Calculated properties

Within PET-OMat-S (machine-learned potential), GaBN2 in P3m1 is found to have a formation energy of -0.46 eV/atom. Within DFT-r2SCAN, CGeSi$_{14}$ in P$\bar{4}$m2, No. 115 is found to have a formation energy of 0.08 eV/atom. LaScAl2O6 in I-42m was studied in DFT-PBE (remark: doubtful: it includes the strain energy of another functional's geometry), where its formation energy equals -3.13 eV/atom. Within DFT (LDA), ZrSnSe4 in I-4 is found to have a formation energy of -0.56 eV/atom. Al2SeS in P-6m2 was studied in PBE+D4, where its formation energy equals -0.78 eV/atom. Pr$_{8}$CoGa$_{3}$ in P6$_{3}$mc, No. 186 was studied in DFT-PBE, where its formation energy equals -0.32 eV/atom. Within PBE+U, Gd$_{2}$Cu$_{2}$Pb in P4/mbm, No. 127 is found to have a formation energy of -0.33 eV/atom. Within PBE+D3(BJ), BiTaC$_{2}$ in R3m, No. 160 is found to have a formation energy of 0.71 eV/atom. AuCuCl$_{2}$ in P4/mmm, No. 123 was studied in r²SCAN+D3(BJ) (remark: doubtful: it includes the strain energy of another functional's geometry), where its formation energy equals -0.07 eV/atom. Within LAK, Hf$_{5}$C$_{2}$N$_{3}$ in C2/m, No. 12 (remark: doubtful: it includes the strain energy of another functional's geometry) is found to have a formation energy of -1.60 eV/atom. Within DFT-PBE, ordered Sn$_{0.5}$Ge$_{0.3}$Si$_{0.2}$ in Cm, No. 8 is found to have a formation energy of 0.09 eV/atom. Within DFT-PBE, Ba$_{2}$SrHf$_{3}$O$_{9}$ in Cmmm, No. 65 (remark: doubtful: it includes the strain energy of another functional's geometry) is found to have a formation energy of -3.42 eV/atom. Within PET-OMat-S (machine-learned potential), Co$_{2}$Ni$_{2}$Pd in R$\bar{3}$m, No. 166 is found to have a formation energy of 0.08 eV/atom. CrCoCl$_{3}$Br$_{3}$ in R3, No. 146 was studied in rev-vdW-DF2, where its formation energy equals -0.93 eV/atom. KAsGeO in R3m, No. 160 was studied in LAK (remark: doubtful: it includes the strain energy of another functional's geometry), where its formation energy equals -0.46 eV/atom. HfZr2NbO8 in P-4m2 was studied in SevenNet-l3i5 (machine-learned potential), where its formation energy equals -3.09 eV/atom. Within PW91, HfZrSiO$_{6}$ in P3m1, No. 156 is found to have a formation energy of -2.86 eV/atom. YScGa$_{2}$O$_{6}$ in R3, No. 146 was studied in DFT-PBEsol, where its formation energy equals -2.73 eV/atom. Within MS2, ordered RbBr$_{0.75}$Cl$_{0.25}$ in Pm$\bar{3}$m, No. 221 (remark: doubtful: it includes the strain energy of another functional's geometry) is found to have a formation energy of -1.95 eV/atom. Experimentally, NaNbO3 (rhombic, Pbcm) has a formation enthalpy of -1325 kJ/mol, or -2.747 eV/atom (298 K). sodium metaniobate in Amm2, No. 38 was studied in DFT-PBEsol, where its formation energy equals -2.55 eV/atom. InB$_{4}$Sb$_{5}$ in Cm, No. 8 was studied in SevenNet-l3i5 (machine-learned potential), where its formation energy equals 0.40 eV/atom. Within revPBE, Ca$_{3}$Ce$_{3}$Sn$_{2}$ in Pmmm, No. 47 (remark: doubtful: it includes the strain energy of another functional's geometry) is found to have a formation energy of -0.25 eV/atom. Within SCAN, BaSrRu2O6 in Amm2 (remark: doubtful: it includes the strain energy of another functional's geometry) is found to have a formation energy of -1.98 eV/atom. Within MACE-MPA-0 (machine-learned potential), ordered MgSe$_{0.5}$Te$_{0.5}$ in R3m, No. 160 is found to have a formation energy of -1.06 eV/atom.